DFT results

Na4OBrI in I4mm | PBEsol | static relative permittivity 9.2
Zr2Al in I4/mcm, +4.5% uniaxial strain along [100] | EAM (force field) | V/N 21.4 A^3/atom